Computed values

Within r2SCAN+D3(BJ), an indium-for-mercury substitution (In_Hg) (4-fold site) in Hg2TeBr3 [P2_1/c] (6.25% In-doped) is found to have a net spin moment of the cell of 1 μB and a largest spin moment on one atom of 0.277 μB.